Simulation summary

DD-r²SCAN gives the point defect P_O in InGaZnO4 [P2/m] (cations ordered, O site, first shell of 3 In + 1 Zn with mean distance 2.12 Å, m_tot = 0 μB at q = +7 and 1 μB at q = +6, metastable (not lowest-energy) state at q = +6) (remark: it has rearranged away from the named sites; one charge is never the lowest (negative U); an unsure charge correction; such values missed their lab check) a vertical electron photoionization energy of the defect in charge state +6 of 3.21 eV and a vertical emission energy for radiative hole capture at charge state +6 of 0.88 eV.
ωB97M-V//r²SCAN+rVV10 predicts that the reaction Ge (adatom) + Ga (top layer) → Ge (top layer) + Ga (adatom) (an adatom's exchange into the top layer) on unpassivated clean GaN(11-20) surface (A = 1.14 nm² per surface cell) (remark: not checked against measurements) has a ΔE‡ of 1.32 eV, a backward reaction barrier of 1.88 eV and an overall barrier height, largest energy difference between any state and a later, higher one of 1.32 eV.